DFT results

Hf₂CN [R3m, rhombohedral], neutral Hf vacancy (next to 3 C and 1 N), 28-site supercell, all Δμ = 0 relative to the elemental phases by PBEsol → formation energy E_f 5.83 eV